Simulation summary

| compound | symmetry | method | mean atomic volume [A^3/atom] |
|---|---|---|---|
| Zr2N | P-3m1 | r²SCAN | 16.4 |
| Y2PSe | I41/amd | r²SCAN | 23.4 |
| Ba2AuZn | Amm2 | r²SCAN | 34.6 |
| Fe4TaMg | F-43m | r²SCAN | 13.3 |
| Sn2AuCa3 | P4/mmm | r²SCAN | 26.5 |
| InPd2Hf2 | P4/mbm | r²SCAN | 18.9 |
| Cu7P12S9Br7 | P63mc | r²SCAN | 22.8 |
| Ir2Ni5V2 | P-1 | r²SCAN | 11.9 |
| FeWV14 | Cmmm | r²SCAN | 13.3 |
| Ti4ScN6 | Cmcm | r²SCAN | 10.1 |
| RhNiF4 | P-1 | r2SCAN+U | 11.6 |
| VNiIrGa | I-4m2 | r²SCAN | 12.9 |
| SnPuNa2Cl8 | P2/m | r2SCAN+rVV10 | 27.4 |
| Ni6GaSb | P4/mmm | r²SCAN | 11.8 |
| SnHfTl2S5 | Cmc21 | r2SCAN+rVV10 | 26.0 |
| BiCuO5As | P-1 | r2SCAN+U | 13.7 |